r2SCAN meta-GGA run on CoPt2 [Cmcm] finished: elastic constant (C11) = 309 GPa, elastic constant (C12) = 191 GPa, elastic constant (C13) = 196 GPa, elastic constant (C22) = 308 GPa, elastic constant (C23) = 189 GPa, elastic constant (C33) = 304 GPa
r2SCAN+rVV10 run on RbK3Te2 [P-4m2] finished: mean Bader charge (Rb) = 0.75 e, mean Bader charge (K) = 0.78 e, mean Bader charge (Te) = -1.54 e
r2SCAN meta-GGA run on Ni4PdPt3 [P4mm] finished: electrons per atom (filled shells, Ni 3d) = 8.7, band centre from the Fermi level (filled shells, Ni 3d) = -2.08 eV, electrons per atom (filled shells, Pd 4d) = 9.3, band centre from the Fermi level (filled shells, Pd 4d) = -2.95 eV, electrons per atom (filled shells, Pt 5d) = 9.0, band centre from the Fermi level (filled shells, Pt 5d) = -3.60 eV
r2SCAN meta-GGA run on Y4SiPS2 [P2/m] finished: unscreened plasma energy of free electrons = 3.90 eV, least unscreened plasma energy over polarisations = 3.82 eV, lowest plasmon = 16.76 eV, sunlight absorbed by an opaque piece = 63 %, daylight through a 10 nm film = 50 %, width of hyperbolic range = 0.00 eV
r2SCAN meta-GGA run on Mo5NiIr4 [P4/mmm] finished: calculated band gap = 0.00 eV
r2SCAN+rVV10 run on Rb2LiInAs2 [Ibam] finished: field gradient Vzz (As) = -13.6 ×10²¹ V/m², field gradient's asymmetry (As) = 0.19, quadrupole coupling size (As) = 102 MHz, highest NQR line (As) = 51.4 MHz
HSE06 hybrid DFT run on LiFe(AsO4)(CO3) [P1] finished: sizes of the largest moments within atomic spheres (Fe) = 3.88 μB, sizes of the largest moments within atomic spheres (O) = 0.18 μB
r2SCAN meta-GGA run on Ir2Zn3 [C2/m] finished: unscreened plasma energy of free electrons = 4.43 eV, least unscreened plasma energy over polarisations = 3.84 eV, lowest plasmon = 16.52 eV, plasmonic quality −ε1/ε2 at 633 nm = 0.06, sunlight absorbed by an opaque piece = 40 %, daylight through a 10 nm film = 19 %
r2SCAN+rVV10 run on C7H7NO3 [P-1] finished: bulk over shear modulus = 2.35, longitudinal sound speed = 3.65 km/s, transverse sound speed = 1.90 km/s, mean sound speed = 2.13 km/s, Debye temperature = 300 K, minimum lattice thermal conductivity = 0.93 W/(m K)
r2SCAN meta-GGA run on Ba2ScIrO6 [Fm-3m] finished: interband ε2 (0.5 eV) = 2.2, interband ε2 (0.75 eV) = 0.40, interband ε2 (1 eV) = 0.08, interband ε2 (1.25 eV) = 0.01, interband ε2 (1.5 eV) = 0.01, interband ε2 (2 eV) = 1.3
r2SCAN+rVV10 shifted to the HSE06 gap run on C24H16F4N2O4 [P-1] finished: onset of direct absorption at 1 per μm = 4.09 eV, calculated onset above band gap = 0.03 eV, onset of direct absorption at 10 per μm = 4.49 eV, direct absorption at 589 nm = 0.00 per μm, efficiency of an ideal solar cell 0.5 μm thick by direct absorption = 0.0 %
r2SCAN meta-GGA run on ScV3Ru4 [P4/mmm] finished: bulk modulus = 213 GPa